crystal & system & method & remark & Bader charge of the reacting W atom at the transition state [e] & Bader charge of the reacting C atom at the transition state [e] & Bader charge of the reacting H atom at the transition state [e] \\
\hline
clean W(110) surface & reaction HfCp(NMe2)3 → C11H22HfN3* + H* (by C-H scission; HfCp(NMe2)3 = (cyclopentadienyl)tris(dimethylamido)hafnium) at a full inhibitor layer of trimethoxy(propyl)silane (bound by Si(nPr)(OMe)3 → SiC5H13O2* + CH2O* + ½ H2; 2.0 per nm²), less one molecule per cell,, 1.48 nm² cell & r2SCAN+rVV10 & the reference layer relaxed to a lower form & 0.32 & -0.50 & -0.15 \\